Calculations on the gas-phase reaction Zn(dmae)2 → Zn(dmae) + dmae (dmae: 2-dimethylaminoethoxo) with ωB97M-V//PBE0-D3(BJ) (remark: not checked against measurements; unsure, as CCSD(T) disagrees) yield a bond dissociation enthalpy at 298 K of 412.9 kJ/mol, a Gibbs energy of reaction at 298 K and 1 bar of 347 kJ/mol, a Gibbs energy of reaction at 500 K and 1 bar of 299 kJ/mol and a Gibbs energy of reaction at 700 K and 1 bar of 253 kJ/mol.

Calculations on the gas-phase reaction Sr(dmae)2 → Sr(dmae) + dmae (dmae: 2-dimethylaminoethoxo) with CCSD(T)//PBE0-D3(BJ) (remark: not checked against measurements) yield a bond dissociation enthalpy at 298 K of 447.4 kJ/mol.

With ωB97M(2)//PBE0-D3(BJ), we obtain for the gas-phase reaction GaBr → Ga + Br (remark: not checked against measurements) a bond dissociation enthalpy at 298 K of 403.4 kJ/mol.

Calculations on the gas-phase reaction GaH2(OtBu) → GaH(OtBu) + H with ωB97M-V//PBE0-D3(BJ) (remark: not checked against measurements) yield a bond dissociation enthalpy at 298 K of 329.8 kJ/mol, a Gibbs energy of reaction at 298 K and 1 bar of 294 kJ/mol, a Gibbs energy of reaction at 500 K and 1 bar of 270 kJ/mol and a Gibbs energy of reaction at 700 K and 1 bar of 245 kJ/mol.

Calculations on the gas-phase reaction PbI3 → PbI2 + I with r²SCAN-D4//PBE0-D3(BJ) yield a bond dissociation enthalpy at 298 K of 74.7 kJ/mol.

With ωB97M-V//PBE0-D3(BJ), we obtain for the gas-phase reaction MoO2F2 → MoOF2 + O (remark: not checked against measurements) a bond dissociation enthalpy at 298 K of 593.0 kJ/mol, a Gibbs energy of reaction at 298 K and 1 bar of 545 kJ/mol, a Gibbs energy of reaction at 500 K and 1 bar of 512 kJ/mol and a Gibbs energy of reaction at 700 K and 1 bar of 480 kJ/mol.

With ωB97M(2)//PBE0-D3(BJ), we obtain for the gas-phase reaction Pd(PF3)2 → Pd(PF3) + PF3 (remark: not checked against measurements) a bond dissociation enthalpy at 298 K of 126.4 kJ/mol.

With ωB97M-V//PBE0-D3(BJ), we obtain for the gas-phase reaction Ru(C6H6)(dmbd) → Ru(C6H6) + dmbd (dmbd: 2,3-dimethylbutadiene) (remark: not checked against measurements; unsure, as CCSD(T) disagrees) a bond dissociation enthalpy at 298 K of 336.4 kJ/mol, a Gibbs energy of reaction at 298 K and 1 bar of 278 kJ/mol, a Gibbs energy of reaction at 500 K and 1 bar of 238 kJ/mol and a Gibbs energy of reaction at 700 K and 1 bar of 198 kJ/mol.

Calculations on the gas-phase reaction GaMe3(py) → GaMe3 + pyridine (py: pyridine) with ωB97M-V//PBE0-D3(BJ) (remark: this method missed its lab check) yield a bond dissociation enthalpy at 298 K of 76.1 kJ/mol, a Gibbs energy of reaction at 298 K and 1 bar of 28 kJ/mol, a Gibbs energy of reaction at 500 K and 1 bar of -5 kJ/mol and a Gibbs energy of reaction at 700 K and 1 bar of -37 kJ/mol.

With r²SCAN-D4//PBE0-D3(BJ), we obtain for the gas-phase reaction Ga(OMe) → Ga + OMe (remark: not checked against measurements) a bond dissociation enthalpy at 298 K of 382.0 kJ/mol.

With PBE0-D3(BJ), we obtain for the gas-phase reaction Ga(SiH3)Cl2 → Ga(SiH3)Cl + Cl (remark: not checked against measurements) a bond dissociation enthalpy at 298 K of 410.6 kJ/mol and a reaction entropy at 298 K and 1 bar of 130 J/(mol K).

With ωB97M-V//PBE0-D3(BJ), we obtain for the gas-phase reaction Si(OMe)3(OCH2CF3) → Si(OMe)3 + OCH2CF3 (remark: not checked against measurements) a bond dissociation enthalpy at 298 K of 531.9 kJ/mol, a Gibbs energy of reaction at 298 K and 1 bar of 472 kJ/mol, a Gibbs energy of reaction at 500 K and 1 bar of 430 kJ/mol and a Gibbs energy of reaction at 700 K and 1 bar of 387 kJ/mol.

Calculations on the gas-phase reaction ZrF4(AsH3) → ZrF4 + AsH3 with r²SCAN-D4//PBE0-D3(BJ) (remark: not checked against measurements) yield a bond dissociation enthalpy at 298 K of 26.5 kJ/mol.

Calculations on the gas-phase reaction ZnH(NH2) → ZnH + NH2 with CCSD(T)//PBE0-D3(BJ) (remark: not checked against measurements) yield a bond dissociation enthalpy at 298 K of 368.4 kJ/mol.

Calculations on the gas-phase reaction TiCp2Me2 → TiCp2Me + Me with CCSD(T)//PBE0-D3(BJ) yield a bond dissociation enthalpy at 298 K of 190.2 kJ/mol.

With CCSD(T)//PBE0-D3(BJ), we obtain for the gas-phase reaction SnCl4(OMe2) → SnCl4 + Me2O (remark: not checked against measurements) a bond dissociation enthalpy at 298 K of 36.4 kJ/mol.

Calculations on the gas-phase reaction Zn(NMe2) → Zn + NMe2 with ωB97M-V//PBE0-D3(BJ) (remark: not checked against measurements) yield a bond dissociation enthalpy at 298 K of 36.3 kJ/mol, a Gibbs energy of reaction at 298 K and 1 bar of 2 kJ/mol, a Gibbs energy of reaction at 500 K and 1 bar of -20 kJ/mol and a Gibbs energy of reaction at 700 K and 1 bar of -42 kJ/mol.

With r²SCAN-D4//PBE0-D3(BJ), we obtain for the gas-phase reaction SbCl3(SMe2) → SbCl3 + Me2S (remark: not checked against measurements) a bond dissociation enthalpy at 298 K of 41.3 kJ/mol.

Calculations on the gas-phase reaction SnH3(SMe) → SnH3 + SMe with ωB97M(2)//PBE0-D3(BJ) (remark: not checked against measurements) yield a bond dissociation enthalpy at 298 K of 285.9 kJ/mol.

With ωB97M-V//PBE0-D3(BJ), we obtain for the gas-phase reaction PbF2 → PbF + F (remark: spin-orbit coupling is treated only roughly) a bond dissociation enthalpy at 298 K of 427.3 kJ/mol, a Gibbs energy of reaction at 298 K and 1 bar of 393 kJ/mol, a Gibbs energy of reaction at 500 K and 1 bar of 369 kJ/mol and a Gibbs energy of reaction at 700 K and 1 bar of 345 kJ/mol.

Calculations on the gas-phase reaction Ir(C5Me5)(CO)2 → Ir(CO)2 + C5Me5 with PBE0-D3(BJ) (remark: not checked against measurements; spin-orbit coupling is treated only roughly) yield a bond dissociation enthalpy at 298 K of 385.7 kJ/mol and a reaction entropy at 298 K and 1 bar of 208 J/(mol K).

With ωB97M-V//PBE0-D3(BJ), we obtain for the gas-phase reaction SiH3(CF3) → SiH3 + CF3 a bond dissociation enthalpy at 298 K of 364.5 kJ/mol, a Gibbs energy of reaction at 298 K and 1 bar of 314 kJ/mol, a Gibbs energy of reaction at 500 K and 1 bar of 280 kJ/mol and a Gibbs energy of reaction at 700 K and 1 bar of 247 kJ/mol.

With CCSD(T)//PBE0-D3(BJ), we obtain for the gas-phase reaction SiCl2(SMe2) → SiCl2 + Me2S (remark: not checked against measurements) a bond dissociation enthalpy at 298 K of 67.5 kJ/mol.

With ωB97M-V//PBE0-D3(BJ), we obtain for the gas-phase reaction GaCl2(NHMe) → GaCl2 + NHMe (remark: not checked against measurements) a bond dissociation enthalpy at 298 K of 330.2 kJ/mol, a Gibbs energy of reaction at 298 K and 1 bar of 279 kJ/mol, a Gibbs energy of reaction at 500 K and 1 bar of 243 kJ/mol and a Gibbs energy of reaction at 700 K and 1 bar of 207 kJ/mol.

Calculations on the gas-phase reaction SiMe2(NH2)2 → SiMe(NH2)2 + Me with ωB97M-V//PBE0-D3(BJ) yield a bond dissociation enthalpy at 298 K of 396.8 kJ/mol, a Gibbs energy of reaction at 298 K and 1 bar of 345 kJ/mol, a Gibbs energy of reaction at 500 K and 1 bar of 309 kJ/mol and a Gibbs energy of reaction at 700 K and 1 bar of 275 kJ/mol.

Calculations on the gas-phase reaction CrO2(NEtMe)2 → CrO2(NEtMe) + NEtMe with ωB97M(2)//PBE0-D3(BJ) (remark: not checked against measurements; far from the other functionals) yield a bond dissociation enthalpy at 298 K of 286.7 kJ/mol.

With CCSD(T)//PBE0-D3(BJ), we obtain for the gas-phase reaction W(CO)5(py) → W(CO)4(py) + CO (py: pyridine) a bond dissociation enthalpy at 298 K of 165.3 kJ/mol.

With ωB97M-V//PBE0-D3(BJ), we obtain for the gas-phase reaction Ag(hfac)(NH3) → Ag(hfac) + NH3 (hfac: hexafluoroacetylacetonato) (remark: not checked against measurements) a bond dissociation enthalpy at 298 K of 100.1 kJ/mol, a Gibbs energy of reaction at 298 K and 1 bar of 63 kJ/mol, a Gibbs energy of reaction at 500 K and 1 bar of 35 kJ/mol and a Gibbs energy of reaction at 700 K and 1 bar of 8 kJ/mol.

With PBE0-D3(BJ), we obtain for the gas-phase reaction AuMe(SMe2) → AuMe + Me2S (remark: this method missed its lab check) a bond dissociation enthalpy at 298 K of 135.5 kJ/mol and a reaction entropy at 298 K and 1 bar of 139 J/(mol K).

Calculations on the gas-phase reaction Co(CO)2(NO)(thf) → Co(CO)(NO)(thf) + CO (thf: tetrahydrofuran) with ωB97M(2)//PBE0-D3(BJ) (remark: this method missed its lab check; the functionals disagree widely) yield a bond dissociation enthalpy at 298 K of 165.4 kJ/mol.

With ωB97M(2)//PBE0-D3(BJ), we obtain for the gas-phase reaction PtF → Pt + F (remark: not checked against measurements; spin-orbit coupling is treated only roughly; a ground state's spin is unsure) a bond dissociation enthalpy at 298 K of 302.2 kJ/mol.

With PBE0-D3(BJ), we obtain for the gas-phase reaction BCl2Br → BCl2 + Br (remark: not checked against measurements) a bond dissociation enthalpy at 298 K of 410.1 kJ/mol and a reaction entropy at 298 K and 1 bar of 135 J/(mol K).